DFT results

Experimentally, Ge (Fd-3m) has a surface energy of 1.06 J/m² ({111} implied).
Task: estimate the r2SCAN meta-GGA result for the (100) facet of Ge.
Answer: surface energy γ 1.10 J m⁻²

Task: estimate the r2SCAN meta-GGA result for the (211) facet of tetragonal Be7Cd8ZnSi16As32 (No. 82).
Answer: surface energy γ 0.76 J m⁻²

Q: What does r2SCAN meta-GGA give for the (22-1) facet of triclinic RuGa15Bi8P8 (No. 1)?
A: The surface energy γ is 0.59 J m⁻².

Q: What does r2SCAN meta-GGA give for the (010) surface of AgMg3Al4(HPO4)4(PO4)4·8H2O (P1) (remark: may be polar)?
A: The surface energy γ is 0.68 J m⁻².

Q: What does r2SCAN meta-GGA give for the (1-11) facet of triclinic Hf15RuO32 (No. 1) (remark: may be polar)?
A: The surface energy γ is 1.57 J m⁻².

Q: What does r2SCAN meta-GGA give for the (101) facet of orthorhombic Ba2GaN (No. 62)?
A: The surface energy γ is 0.45 J m⁻².

Q: What does r²SCAN+rVV10 give for the (0001) surface of Pt3Sn2OsTe6 (P-3m1)?
A: The surface energy γ is 0.37 J m⁻².

Q: What does r2SCAN meta-GGA give for the (104) surface of LiNi4Al3 (P4/mmm) (no spin)?
A: The surface energy γ is 1.68 J m⁻².

Q: What does r2SCAN meta-GGA give for the (131) facet of orthorhombic Zr4BN2 (No. 63)?
A: The surface energy γ is 2.08 J m⁻².

Task: estimate the r2SCAN meta-GGA result for the (101) facet of orthorhombic Cu2GeTe2S (No. 44).
Answer: surface energy γ 0.28 J m⁻²

Q: What does r2SCAN meta-GGA give for the (201) surface of ZnGa2Ge3Te2 (C2)?
A: The surface energy γ is 0.53 J m⁻².

Task: estimate the r2SCAN meta-GGA result for the (20-21) facet of hexagonal CaNi6Ge4 (No. 187) (no spin).
Answer: surface energy γ 1.31 J m⁻²

Q: What does r²SCAN+rVV10 give for the (101) facet of monoclinic Zn2Sn2As3P (No. 5)?
A: The surface energy γ is 0.87 J m⁻².

Task: estimate the r2SCAN meta-GGA result for the (210) facet of FeB-type HfSi.
Answer: surface energy γ 1.58 J m⁻²

Q: What does r2SCAN meta-GGA give for the (10-1) facet of monoclinic Ag8GaAl2 (No. 11)?
A: The surface energy γ is 0.88 J m⁻².

Task: estimate the r2SCAN meta-GGA result for the (001) facet of orthorhombic Ti3SnO8 (No. 71).
Answer: surface energy γ 0.71 J m⁻²

Q: What does r2SCAN meta-GGA give for the (110) facet of tetragonal Sr2GeN2 (No. 135)?
A: The surface energy γ is 0.67 J m⁻².

Task: estimate the r²SCAN+rVV10 result for the (114) facet of tetragonal Cu2AuAsTe4 (No. 121).
Answer: surface energy γ 0.44 J m⁻²

Q: What does r2SCAN meta-GGA give for the (010) facet of τ4-FeAl3Si2 (No. 60) (no spin)?
A: The surface energy γ is 1.50 J m⁻².

Task: estimate the r2SCAN meta-GGA result for the (10-13) facet of hexagonal LaNiSb (No. 194) (no spin).
Answer: surface energy γ 0.99 J m⁻²

Q: What does r2SCAN meta-GGA give for the (105) surface of MgTi4N5 (Immm)?
A: The surface energy γ is 1.40 J m⁻².

Q: What does r2SCAN meta-GGA give for the (001) surface of LaMnCuP2 (I-4m2)?
A: The surface energy γ is 0.99 J m⁻².

Task: estimate the r2SCAN meta-GGA result for the (10-12) surface of Y7Pt3 (P63mc).
Answer: surface energy γ 1.09 J m⁻²

Task: estimate the r2SCAN meta-GGA result for the (10-14) surface of Pr2Rh3Ge (R-3m).
Answer: surface energy γ 1.40 J m⁻²

Task: estimate the r2SCAN meta-GGA result for the (101) surface of CoP (Pnma).
Answer: surface energy γ 1.36 J m⁻²

Q: What does r²SCAN+rVV10 give for the (13-3) facet of monoclinic Cu2SiTe3 (No. 9) (remark: may be polar)?
A: The surface energy γ is 0.50 J m⁻².

Task: estimate the r2SCAN meta-GGA result for the (11-20) facet of hexagonal Hf4Al3 (No. 191).
Answer: surface energy γ 2.08 J m⁻²

Task: estimate the r2SCAN meta-GGA result for the (02-21) facet of rhombohedral InB3O6 (No. 146).
Answer: surface energy γ 0.82 J m⁻²

Q: What does r²SCAN+rVV10 give for the (01-12) facet of rhombohedral CuSnAsTe (No. 160)?
A: The surface energy γ is 0.55 J m⁻².

Task: estimate the r2SCAN meta-GGA result for the (001) facet of monoclinic Ti8O9 (No. 12).
Answer: surface energy γ 1.39 J m⁻²

Task: estimate the r2SCAN meta-GGA result for the (112) facet of tetragonal Eu2H5 (No. 141).
Answer: surface energy γ 0.56 J m⁻²

Task: estimate the r2SCAN meta-GGA result for the (210) surface of W3Al2C (P4132).
Answer: surface energy γ 2.38 J m⁻²